We ran r2SCAN+rVV10 on Fm-3m KI(110) on I-42d CuInSe2(110) and found that its work per unit area to separate the interface into two free surfaces is 0.275 J m⁻², its minimum distance across the interface d_min is 2.96 Å and its interface dipole potential is -1.29 eV.